Calculated properties

Zr3TiBi4 (P3m1) by r2SCAN meta-GGA → average DOS within approximately ±0.2 eV of the Fermi level 0.593 states/eV per atom, VRH shear modulus G 39.15 GPa, VRH-averaged elastic modulus E 102.0 GPa, elastic constant C11 114.0 GPa, elastic constant C12 63.78 GPa, elastic constant C13 74.63 GPa